Simulation summary

YFeSi (space group P4/nmm) was studied in linear response in PBEsol, where its EPC constant λ equals 0.40.

GeNbO (space group I4/mmm) was studied in DFT-r2SCAN, where its formation energy per atom equals -1.2 eV/atom.

Within DFT-r2SCAN, ThFeCH (space group P4₂/mmc) is found to have a maximum on-site magnetic moment of 2.20 μB, a saturation magnetization of 0.00 T, an absolute DOS spin polarization at E_F of 0.00 % and an E(lowest non-FM order) − E(FM) of -288 meV per magnetic atom.

Ba₄CuInBi₄ (space group Amm2) was studied in DFT-r2SCAN, where its mean atomic volume equals 39 Å3/atom.